DFT results

Task: estimate the optB88-vdW//rev-vdW-DF2 result for the reaction AlCpCl* → Al(Cp)* + Cl* on Al/Cu-terminated η2-CuAl(001) (axes b < c < a) (remark: the same calculation in rev-vdW-DF2 missed its lab check).
Answer: Ea from the adsorbed reactant 0.23 eV

Task: estimate the r²SCAN+rVV10//rev-vdW-DF2 result for HCOOH* → COOH* + H* on acac-precovered Ru(10-15) (1.8 acac/nm²) (1.69 nm² cell, acac: acetylacetonate) (remark: the same calculation in rev-vdW-DF2 missed its lab check on clean surfaces' barriers; the saddle is mainly another motion than the bond's breaking).
Answer: Ea from the adsorbed reactant 0.25 eV and reverse barrier height, Eb,rev, from products at infinite separation on the surface 1.00 eV

Task: estimate the optB88-vdW//rev-vdW-DF2 result for SiH4* → SiH3* + H* on acac-precovered Ir(211) (1.6 acac/nm²) (1.82 nm² cell, acac: acetylacetonate) (remark: the same calculation in rev-vdW-DF2 missed its lab check on clean surfaces' barriers; the layer rearranges into a lower form than its reference; it may split as it lands; the layer has a lower arrangement that the search missed; counts from the reactant's rearranged layer; the search may have missed a lower arrangement of the layer; the saddle is mainly another motion than the bond's breaking; further bonds break past the saddle).
Answer: Ea from the adsorbed reactant 0.45 eV

Q: What does RPBE//rev-vdW-DF2 give for the surface reaction Co(CH2CHCH2)(CO)3(a) → Co(CH2CHCH)(CO)3(a) + H(a) on the Si termination of CoSi2(111) in the presence of 16.1 preadsorbed Si atoms per nm² (1.49 nm² cell) (remark: the barrier may be too low, as DFT didn't follow the whole path)?
A: The Ea from the adsorbed reactant is 0.70 eV and the ETS − E(gas-phase reactant) is 0.65 eV.

Q: What does rev-vdW-DF2 give for Rh(acac)3* ⟶ Rh(acac)2* + acac* over Rh(111) at an acac precoverage of 1.3 nm⁻² (1.57 nm² cell, acac: acetylacetonate) (remark: this method missed its lab check on clean surfaces' barriers; DFT didn't follow the whole path; further bonds break past the saddle)?
A: The Ea from the adsorbed reactant is 1.89 eV.

Task: estimate the RPBE//rev-vdW-DF2 result for the reaction CH2CHC* → CHCHC* + H* on Si-terminated Mo5Si3(110).
Answer: Ea from the adsorbed reactant 1.43 eV

Task: estimate the RPBE//rev-vdW-DF2 result for the reaction Mo((CH3)3CN)2(N(CH3)2)2* → Mo((CH3)3CN)2(CH3NCH2)(N(CH3)2)* + H* on Mo(321) precovered with 7.8 H per nm² (1.67 nm² cell) (remark: the reactant is unbound in this method, so this means little).
Answer: Ea from the adsorbed reactant 0.86 eV

Q: What does r²SCAN+rVV10//rev-vdW-DF2 give for CH3C(CH3)C(CH3)CH3(ads) → CH3C(CH2)C(CH3)CH3(ads) + H(ads) on RuAl(110) with mixed Al/Ru termination (remark: the same calculation in rev-vdW-DF2 missed its lab check; the slab's lower magnetic state isn't used)?
A: The Ea from the adsorbed reactant is 0.35 eV and the ETS − E(gas-phase reactant) is -1.01 eV.

Q: What does optB88-vdW//rev-vdW-DF2 give for the reaction SiH3N(CH3)2* → SiH2N(CH3)2* + H* on Si-terminated IrSi(011) (axes b < a < c) precovered with 2.5 CH2CHCH2 per nm² (1.57 nm² cell) (remark: the same calculation in rev-vdW-DF2 missed its lab check on clean surfaces' barriers; the layer rearranges into a higher form than its reference, and a lower one may exist; it may split as it lands)?
A: The Ea from the adsorbed reactant is 0.15 eV.

Task: estimate the optB88-vdW//rev-vdW-DF2 result for the reaction CH2OH* → HCHO* + H* on Al/Cu-terminated θ-CuAl2(101) (remark: the same calculation in rev-vdW-DF2 missed its lab check).
Answer: Ea from the adsorbed reactant 0.61 eV

Q: What does optB88-vdW//rev-vdW-DF2 give for the reaction Al(EtCp)I* → Al(EtCp)* + I* on Al-terminated NiAl(100) (remark: the same calculation in rev-vdW-DF2 missed its lab check; an adsorbate's ring lies on the surface, and has nearly left its metal; close to its periodic image, so may depend on the cell's size)?
A: The Ea from the adsorbed reactant is 0.18 eV.

Task: estimate the r²SCAN+rVV10//rev-vdW-DF2 result for SiCl3* → SiCl2* + Cl* over Ni-terminated δ-Ni2Si(100) (axes b < a < c) in the presence of 13.4 Si per nm² (1.05 nm² cell) (remark: the same calculation in rev-vdW-DF2 missed its lab check on clean surfaces' barriers; the surface itself rearranges; the barrier may be too high, as the path starts above the reactants' lowest state; the saddle has no imaginary mode on a rigid slab).
Answer: Ea from the adsorbed reactant 0.73 eV

Task: estimate the RPBE//rev-vdW-DF2 result for SiCl2N(CH3)2* → SiClN(CH3)2* + Cl* on Si-terminated HfSi(210) (b < c < a).
Answer: Ea from the adsorbed reactant 0.00 eV

Task: estimate the rev-vdW-DF2 result for the reaction HfH(cyclo[CCHCHCHCH])(NH)Cl* → HfH(cyclo[CCHCHCHCH])(NH)* + Cl* on Hf/N-terminated HfN(100) (remark: this method missed its lab check).
Answer: Ea from the adsorbed reactant 0.32 eV

Task: estimate the RPBE//rev-vdW-DF2 result for SiHCl3* dissociation into SiHCl2* and Cl* on Si-terminated TaSi2(10-12) with 7.9 preadsorbed Br atoms per nm² (1.53 nm² cell) (remark: the surface itself rearranges; the layer has a lower arrangement that the search missed; the layer rearranges into a higher form than its reference, and a lower one may exist; may include a further rebuilding of the surface; only an estimate, as no saddle converged; the reactant is unbound in this method, so this means little).
Answer: Ea from the adsorbed reactant 3.58 eV

Q: What does optB88-vdW//rev-vdW-DF2 give for TaI5* → TaI4* + I* on the Al-terminated Al3Ta(110) surface with 3.6 CH3CH(CH2)CH3/nm² preadsorbed (1.4 nm² cell) (remark: the same calculation in rev-vdW-DF2 missed its lab check on clean surfaces' barriers; the layer rearranges into a higher form than its reference, and a lower one may exist)?
A: The Ea from the adsorbed reactant is 0.05 eV.

Task: estimate the optB88-vdW//rev-vdW-DF2 result for Ni(CH2CHCH2)2* → Ni(CH2CHCH2)* + CH2CHCH2* on the (111) face of NiSi, Ni/Si-terminated, with 5.2 Cl nm⁻² preadsorbed (1.16 nm² cell) (remark: the same calculation in rev-vdW-DF2 missed its lab check on clean surfaces' barriers; the layer rearranges into a higher form than its reference, and a lower one may exist; the search may have missed a lower arrangement of the layer).
Answer: Ea from the adsorbed reactant 0.10 eV and ETS − E(gas-phase reactant) -1.60 eV

Task: estimate the optB88-vdW//rev-vdW-DF2 result for H2(ads) → 2 H(ads) on Si-terminated NiSi2(111), Ni precoverage 13.0 nm⁻² (1.15 nm² cell) (remark: the same calculation in rev-vdW-DF2 missed its lab check on clean surfaces' barriers).
Answer: Ea from the adsorbed reactant 0.50 eV, reverse barrier height, Eb,rev, from products at infinite separation on the surface 0.13 eV and ETS − E(gas-phase reactant) 0.08 eV

Q: What does RPBE//rev-vdW-DF2 give for SiH3Cl* → SiH3* + Cl*, Co/Si-terminated CoSi(100), 0.6 iPr-dad nm⁻² precoverage (1.56 nm² cell, iPr-dad: 1,4-diisopropyl-1,4-diazabutadiene) (remark: it may split as it lands)?
A: The Ea from the adsorbed reactant is 0.49 eV.